First-principles data

Formula; Case; Method; Remark; Result
m-hafnium(IV) oxide; O_i center, charge 0, on the O site with 3 Hf at 2.04 to 2.14 Å, atom: Hf with 8 O at 2.07 to 2.29 Å, 2.2 Å from the defect; PBEsol ΔSCF on r2SCAN geometries; "such values missed their lab check, which had only other elements; the frozen core may make Hf's shifts 10 to 20% too large"; Hf 4f core-level shift relative to the perfect crystal 0.23 eV
a-HfO2/a-SiO2 stack; "Hf atom (bonded to 5 O at 1.94 to 2.24 Å and 1 Si at 2.86 Å; 2.0 Å from the defect's centre; 1.2 Å into the amorphous HfO2 from the interface) at an O vacancy (charge 0; 0.3 Å into the amorphous HfO2 from the interface) in a stack"; PBEsol ΔSCF on HSE06 geometries; "atoms' shifts narrowly missed their lab check; one small model of the interface; the frozen core made Hf's shifts 21% too large in test molecules"; "Hf 4f binding energy shift relative to the average inside the defect-free amorphous HfO2 -0.30 eV; initial-state Hf 4f CLS vs. the mean line of the defect-free a-HfO2 interior -0.30 eV; core-hole relaxation contribution to the Hf 4f chemical shift vs. the defect-free a-HfO2 interior average 0.00 eV"